We ran LDA on Co3PdMn4 (Im-3m) (on the lattice of Co3NiMn4) and found that its density of states within about 0.2 eV of the Fermi energy is 0.944 states/eV per atom, its spin polarisation near the Fermi level is 52.31 % and its highest spin moment of any atom is 2.874 μ_B. When Zr2NiAu (P4mm) is calculated with HSE06, the density of states within about 0.2 eV of the Fermi energy is 0.471 states/eV per atom and the ⟨v_F⟩ is 5.124 10⁵ m/s.